Calculated properties

harmonic transition-state theory on optB88-vdW//rev-vdW-DF2 run on Al(CH₃)₃(a) + RuF₅(a) → Al(CH₃)₃F(a) + RuF₄(a) on a Ru(0001) surface (remark: the same calculation in rev-vdW-DF2 missed its lab check on barriers; a bond is so stretched that an adsorbate may be little more than its pieces; a pose with a barely broken bond is lower; a lower path, on which other bonds change too, may exist; no saddle, as the path falls straight to the products; further bonds break past the saddle) finished: log10 of the reverse rate coefficient in s⁻¹ per surface site at 300 °C, for unit coverages of the reacting species = -6.0
harmonic transition-state theory on RPBE//rev-vdW-DF2 run on the reaction SiH2F2* → SiHF2* + H* on Ni/Si-terminated NiSi(111) finished: log10 of the reverse rate coefficient in s⁻¹ per surface site at 300 °C, for unit coverages of the reacting species = -0.1, log₁₀ of the surface reaction probability per collision from the gas phase at 300 °C = -7.9
harmonic transition-state theory on r²SCAN+rVV10//rev-vdW-DF2 run on AlHCl(ads) → AlCl(ads) + H(ads) on CoAl(110) with mixed Al/Co termination (remark: the same calculation in rev-vdW-DF2 missed its lab check on barriers; the slab's lower magnetic state isn't used) finished: log10 of the reverse rate coefficient in s⁻¹ per surface site at 300 °C, for unit coverages of the reacting species = 11.9
harmonic transition-state theory on RPBE//rev-vdW-DF2 run on dissociation of adsorbed AlI₄ into AlI₃* and I* on Al-terminated Al₃Ta(110) finished: log10 of the reverse rate coefficient in s⁻¹ per surface site at 300 °C, for unit coverages of the reacting species = 3.7